Computed values

Within HSE06, Ta5TiCN5 in P3m1 is found to have a formation enthalpy of -1.15 eV atom⁻¹.
Pb2S3Tl2 in C2/m was studied in r2SCAN+rVV10, where its formation enthalpy equals -0.60 eV atom⁻¹.
Within SCAN, Sb2SSeTe in P21/m (remark: doubtful: it includes the strain energy of another functional's geometry) is found to have a formation enthalpy of -0.18 eV atom⁻¹.
HfVTi2N4 in Pmm2 was studied in HSE06, where its formation enthalpy equals -1.52 eV atom⁻¹.
Within AM05, ordered Mg0.25Cd0.75Te in Pmm2 is found to have a formation enthalpy of -0.45 eV atom⁻¹.
AgAlSeTe in Cc was studied in HSE06, where its formation enthalpy equals -0.62 eV atom⁻¹.
CSb2Sc2Y2 in I4/mmm was studied in rVV10, where its formation enthalpy equals -0.90 eV atom⁻¹.
AuZn in Pmma was studied in r2SCAN (remark: doubtful), where its formation enthalpy equals -0.22 eV atom⁻¹. Measurements on AuZn (Pm-3m) find a formation enthalpy of -46.1 kJ/mol (298 K).
Within PBEsol, MoPt2-type CrNi2 in Immm is found to have a formation enthalpy of -0.05 eV atom⁻¹.
GaGeNb2Sb2 in P-4m2 was studied in PET-OMat-S (machine-learned potential), where its formation enthalpy equals -0.32 eV atom⁻¹.
InPtRh2 in P4/mmm was studied in N12, where its formation enthalpy equals -0.26 eV atom⁻¹.
Within r2SCAN, AsCd4Cl2Sb in I-4 is found to have a formation enthalpy of -0.54 eV atom⁻¹.
LaAgSe2 in P2/m was studied in vdW-DF2 (remark: doubtful: it includes the strain energy of another functional's geometry), where its formation enthalpy equals -1.32 eV atom⁻¹.
Within HSE06, NiGaSn in F-43m (remark: doubtful: it includes the strain energy of another functional's geometry) is found to have a formation enthalpy of -0.31 eV atom⁻¹.
Sr2IrZn in R3m was studied in r2SCAN+rVV10+SOC, where its formation enthalpy equals -0.28 eV atom⁻¹.
Within r2SCAN+D3(BJ), ordered Zn0.25Cd0.75At2 in P-3m1 is found to have a formation enthalpy of -0.75 eV atom⁻¹.
Within RPA@r2SCAN, Sn2NiF6 in P-3 (remark: doubtful: it includes the strain energy of another functional's geometry) is found to have a formation enthalpy of -2.13 eV atom⁻¹.
Within HSE06, O4TaW in P-42_1m (remark: doubtful: it includes the strain energy of another functional's geometry) is found to have a formation enthalpy of -2.23 eV atom⁻¹.
Within r2SCAN, Ag2S2SnTe in Imm2 is found to have a formation enthalpy of -0.27 eV atom⁻¹.
CdHgSe3TeZn2 in Cm was studied in MACE-MPA-0+D3(BJ) (machine-learned potential), where its formation enthalpy equals -0.45 eV atom⁻¹.
Within vdW-DF3-opt1, InLa2N4Sc in P4/mmm is found to have a formation enthalpy of -1.05 eV atom⁻¹.
Within AM05, CdPbSSe in P6_3mc is found to have a formation enthalpy of -0.42 eV atom⁻¹.
Within HSE06, BaPtSb in P-6m2 (remark: doubtful: it includes the strain energy of another functional's geometry) is found to have a formation enthalpy of -1.09 eV atom⁻¹.
Within HSE06, Lu2MgO4 in Imma is found to have a formation enthalpy of -3.31 eV atom⁻¹.